Q: What does DFT (PBEsol) give for tetragonal Pd₅Co₂Sn (I4/mmm, No. 139)?
A: The polycrystalline shear wave velocity is 2.463 km/s and the Debye temperature derived from elastic moduli is 339.9 K.

Q: What does DFT (PBEsol) give for NbAg4 (C2/m)?
A: The polycrystalline shear wave velocity is 1.897 km/s and the Debye temperature derived from elastic moduli is 249.2 K.

Q: What does PET-OMAD-S (machine-learned potential) give for cubic Ir₂HgGa (Pm3̄m, No. 221)?
A: The polycrystalline shear wave velocity is 1.797 km/s and the Debye temperature derived from elastic moduli is 243.4 K.

Task: estimate the SevenNet-l3i5 (machine-learned potential) result for monoclinic MgHg₂S₃ (Cm, No. 8) (Cm-type ordering).
Answer: polycrystalline shear wave velocity 1.626 km/s and Debye temperature derived from elastic moduli 184.4 K

Task: estimate the SOGGA result for tetragonal CsTlLi₂Br₄ (I4̄2m, No. 121).
Answer: polycrystalline shear wave velocity 1.243 km/s and Debye temperature derived from elastic moduli 130.3 K

Q: What does DFT (PBEsol) give for hexagonal FeCo₇ (P6̄m2, No. 187)?
A: The polycrystalline shear wave velocity is 3.364 km/s and the Debye temperature derived from elastic moduli is 511.8 K.

Task: estimate the DFT (PBEsol) result for tetragonal Fe₅Ir₄ (I4/mmm, No. 139) (remark: not the ground state).
Answer: polycrystalline shear wave velocity 3.118 km/s and Debye temperature derived from elastic moduli 446.9 K

Q: What does r2SCAN meta-GGA give for triclinic PbBiAsO₅ (P1̄, No. 2)?
A: The polycrystalline shear wave velocity is 1.771 km/s and the Debye temperature derived from elastic moduli is 230.9 K.

Task: estimate the DFT (PBEsol) result for orthorhombic Ga₂STe₂ (Imm2, No. 44).
Answer: polycrystalline shear wave velocity 1.893 km/s and Debye temperature derived from elastic moduli 205.7 K

Q: What does PET-MAD-S 1.6+D3(BJ) (machine-learned potential) give for orthorhombic Zn₆SSe₂Te₃ (Amm2, No. 38)?
A: The polycrystalline shear wave velocity is 2.230 km/s and the Debye temperature derived from elastic moduli is 255.1 K.

Task: estimate the DFT (PBEsol) result for tetragonal UAg₂Si₂ (I4/mmm, No. 139).
Answer: polycrystalline shear wave velocity 2.285 km/s and Debye temperature derived from elastic moduli 292.7 K

Task: estimate the HSE06 hybrid DFT result for YIn3AlN5 (Imm2) (on the lattice of ScIn3AlN5).
Answer: polycrystalline shear wave velocity 2.739 km/s and Debye temperature derived from elastic moduli 380.9 K

Task: estimate the SevenNet-0 (machine-learned potential) result for hexagonal Zr₃IrCoNiAl₃ (P6̄2m, No. 189).
Answer: polycrystalline shear wave velocity 1.613 km/s and Debye temperature derived from elastic moduli 213.7 K

Q: What does MACE-MPA-0 (machine-learned potential) give for TaMo6Cr (Cm)?
A: The polycrystalline shear wave velocity is 3.096 km/s and the Debye temperature derived from elastic moduli is 414.4 K.

Task: estimate the HSE06 hybrid DFT result for monoclinic ordered Ga₀.₅Al₀.₅P₀.₇₅Sb₀.₂₅ (Cm, No. 8).
Answer: polycrystalline shear wave velocity 3.536 km/s and Debye temperature derived from elastic moduli 414.7 K

Q: What does DFT (PBEsol) give for cubic Fe (Fm3̄m, No. 225)?
A: The polycrystalline shear wave velocity is 4.485 km/s and the Debye temperature derived from elastic moduli is 689.8 K.
When Fe (bcc, Im-3m) is measured, the transverse speed of sound is 3.1 km/s (298 K). When Fe (phase not stated) is measured, the Debye temperature is 467 K (calorimetric, approximate high-temperature limit).